Calculated properties

InGaBr$_4$ (P2/c) | r2SCAN+rVV10 | In 5s orbital occupancy per atom 2.0 | indium 5s band centre (filled states only, valence band top at zero) -2.00 eV | In 5p orbital occupancy per atom 0.8 | Ga 4s orbital occupancy per atom 0.9 | gallium 4s band centre (filled states only, valence band top at zero) -7.79 eV | Ga 4p orbital occupancy per atom 1.6
VRh$_2$ (Pnma) | r²SCAN | V 3d orbital occupancy per atom 3.7 | band center ε_3d − E$_F$ of occupied V states -2.85 eV | Rh 4d orbital occupancy per atom 8.2 | band center ε_4d − E$_F$ of occupied Rh states -3.33 eV